Simulation summary

r2SCAN meta-GGA gives MoTiSiGe₃ in C2, #5 (-2.25% biaxial strain in the (010) plane) a largest Si–ligand distance in the first coordination shell of 3.333 Å and an out-of-plane strain ε⊥ for the (010) orientation of 2.335 %.
HSE06 hybrid DFT predicts that ordered Sn₀.₁Si₀.₃Ge₀.₆ in Cm, #8 (at 2 GPa) has a largest Si–ligand distance in the first coordination shell of 2.563 Å and a volume strain εV of -2.484 %.
r2SCAN meta-GGA predicts that ordered Si₀.₅Sn₀.₅ in Imm2, #44 (at 1 GPa) has a largest Si–ligand distance in the first coordination shell of 2.618 Å and a volume strain εV of -1.647 %.
r2SCAN meta-GGA predicts that Ge4Si3C in Pm (-2.4% biaxial strain in the (100) plane) has a largest Si–ligand distance in the first coordination shell of 2.459 Å and an out-of-plane strain ε⊥ for the (100) orientation of 1.023 %.
r2SCAN meta-GGA gives B27 TiSi (+1% biaxial strain in the (001) plane) a largest Si–ligand distance in the first coordination shell of 2.760 Å and an out-of-plane strain ε⊥ for the (001) orientation of -0.487 %.
r2SCAN meta-GGA gives Co₄HfNbSi₄ (cobalt hafnium niobium silicide) in Cmmm, #65 a largest Si–ligand distance in the first coordination shell of 2.328 Å.
r2SCAN meta-GGA gives Zn4Si3GeN8 in P1 (at 3 GPa) a largest Si–ligand distance in the first coordination shell of 1.753 Å and a volume strain εV of -1.397 %.
r2SCAN meta-GGA gives CaLaNi₂Si₄ (calcium lanthanum nickel silicide) in Amm2, #38 (+1% biaxial strain in the (100) plane) a largest Si–ligand distance in the first coordination shell of 2.429 Å and an out-of-plane strain ε⊥ for the (100) orientation of -0.610 %.
GGA-PBEsol gives SiC in Imm2, #44 a largest Si–ligand distance in the first coordination shell of 1.926 Å.
r2SCAN meta-GGA gives Si4CGe3 in Amm2 (at 3 GPa) a largest Si–ligand distance in the first coordination shell of 2.345 Å and a volume strain εV of -2.912 %.
r2SCAN meta-GGA gives Si₇C in Pmm2, #25 (-1.2% uniaxial strain along [010]) a largest Si–ligand distance in the first coordination shell of 2.387 Å and a mean transverse strain ε_trans of 0.242 %.
r2SCAN meta-GGA predicts that Sn2Pb3Si3 in Cmm2 (+0.5% biaxial strain in the (001) plane) has a largest Si–ligand distance in the first coordination shell of 2.726 Å and an out-of-plane strain ε⊥ for the (001) orientation of -0.539 %.
HSE06 hybrid DFT predicts that GeSiCSn in Cc, #9 (at 5 GPa) has a largest Si–ligand distance in the first coordination shell of 1.898 Å and a volume strain εV of -3.992 %.
HSE06 hybrid DFT gives HfVSi₂O₇ in C2, #5 (at 3 GPa) a largest Si–ligand distance in the first coordination shell of 1.630 Å and a volume strain εV of -1.790 %.
r2SCAN meta-GGA gives pseudowollastonite-type SrSiO₃ (+3.6% biaxial strain in the (001) plane) a largest Si–ligand distance in the first coordination shell of 1.684 Å and an out-of-plane strain ε⊥ for the (001) orientation of -2.922 %.
GGA-PBEsol gives SiO2 in P21 (at 4 GPa) a largest Si–ligand distance in the first coordination shell of 1.621 Å and a volume strain εV of -15.32 %.
r2SCAN meta-GGA predicts that Si in C2/m, #12 (at 0.5 GPa) has a largest Si–ligand distance in the first coordination shell of 2.409 Å and a volume strain εV of -0.558 %.
r2SCAN meta-GGA predicts that Ge₂SiN₄ in Imma, #74 (-0.75% biaxial strain in the (001) plane) has a largest Si–ligand distance in the first coordination shell of 1.904 Å and an out-of-plane strain ε⊥ for the (001) orientation of 0.606 %.
HSE06 hybrid DFT gives SnSi3 in Imm2 (-1.6% uniaxial strain along [001]) a largest Si–ligand distance in the first coordination shell of 2.543 Å and a mean transverse strain ε_trans of 0.327 %.
r2SCAN meta-GGA predicts that PbSi₃CGe₃ in Amm2, #38 (+2.25% biaxial strain in the (010) plane) has a largest Si–ligand distance in the first coordination shell of 2.180 Å and an out-of-plane strain ε⊥ for the (010) orientation of -1.665 %.
r2SCAN meta-GGA gives Si₃C in Imm2, #44 (-3% biaxial strain in the (001) plane) a largest Si–ligand distance in the first coordination shell of 2.286 Å and an out-of-plane strain ε⊥ for the (001) orientation of 1.683 %.
GGA-PBEsol predicts that ordered TiRh₂Si₀.₅Ge₀.₅ in Cmmm, #65 (-0.75% biaxial strain in the (001) plane) has a largest Si–ligand distance in the first coordination shell of 2.788 Å and an out-of-plane strain ε⊥ for the (001) orientation of 0.462 %.
r2SCAN meta-GGA gives Ge3Si in Pmma (-1.5% biaxial strain in the (010) plane) a largest Si–ligand distance in the first coordination shell of 2.400 Å and an out-of-plane strain ε⊥ for the (010) orientation of 0.684 %.
HSE06 hybrid DFT gives ordered Mg₀.₅Zn₀.₅SiSb₁.₅P₀.₅ in P1, #1 (+1.6% uniaxial strain along [001]) a largest Si–ligand distance in the first coordination shell of 2.601 Å and a mean transverse strain ε_trans of -0.402 %.